LDA gives the (1 1 0) tetragonal Al2CuRu surface in P4/mmm (8.5-Å-thick slab) (remark: doubtful) a density of states at the Fermi level of 0.344 states/eV per atom.